First-principles data

formula & system & functional & remark & sum of the two in-plane components of the infrared intensity per cell [km/mol] \\
\hline
α-cristobalite SiO2(101) surface with 4.9 single silanol groups per nm² & band of the bend of OH bonded to Hf (mixed with the torsion of OH bonded to Si; one mode per cell) at the reacting site after the step Hf-O-H* + ZrCl4 → Hf-O-ZrCl3* + HCl (earlier: HfCl4 binds at O-H and loses Cl as HCl, then H2O replaces the grafted group's Cl with OH, releasing HCl (three times)), lateral cell size 1.6 nm² & PBEsol & not checked against measurements; the product may have lower forms; rough, from few k-points & 81 \\